DFT results

Experiment gives Ag (phase not stated) a work function of 4.26 eV (relatively uncertain, photoemission). Calculations on the (0001) surface of hcp Ag [P63/mmc] (11.8 Å film) with DFT (PBEsol) yield a work function φ of 4.6 eV.

Calculations on scandium aluminate (ScAlO3) [R3c] with MACE-MPA-0 (machine-learned potential) yield an elastic constant C44 of 101.5 GPa and a ν_H of 0.260.

Calculations on GaAl3N4 [Cm] with DFT (PBEsol) yield a unit cell dimension a of 11.45 Å, a cell parameter along the b axis of 3.130 Å, a unit-cell edge length c of 5.417 Å, a ρ of 4.014 g/cc, a mean nearest-neighbour distance of 1.898 Å and a mean bond length at the Ga site for 4-fold coordination of 1.940 Å.

With r²SCAN+rVV10, we obtain for an iodine dopant on a selenium site (I_Se) (site 1 of 4) in W3MoSe8 [P-6m2] (1-in-24 replacement) (remark: doubtful: the moment doesn't fit the electron count, so bands are partly filled on this k-mesh) a total spin magnetic moment of the cell of 0.612 μ_B and a maximum spin magnetic moment on a single atom of 0.143 μ_B.

With DFT (PBEsol), we obtain for a (110) slab of Hf2Au [I4/mmm] (11.3 Å slab) a work function φ of 3.9 eV.

With WC, we obtain for a (0001) slab of Pt2Ni [P-3m1] (6.5 Å slab) a total magnetic moment per atom of 0.5 μ_B/atom.

Calculations on barium disilicide (BaSi2) [P6/mmm] with DFT (r2SCAN) yield a D(E) averaged from about 0.4 eV below to about 0.4 eV above E_F of 0.490 states/eV per atom.

Calculations on a two-dimensional crystal of GeBiSbTe4 [R3m] (1-layer slab) with rev-vdW-DF2 (remark: doubtful) yield an E_vac − E_VBM of 5.4 eV.